DFT results

| compound | symmetry | theory | elongation of the equilibrium morphology | particle flatness (Wulff model) | percentage area of the main crystallographic form in the equilibrium habit [%] | area-weighted mean surface energy from the Wulff construction [J/m²] | formation energy of a 5 nm nanoparticle [eV per atom] | equilibrium morphology sphericity |
|---|---|---|---|---|---|---|---|---|
| Ge2Se | Cmcm | r2SCAN+D4 | 1.15 | 4.08 | 68 | 0.30 | -0.032 | 0.66 |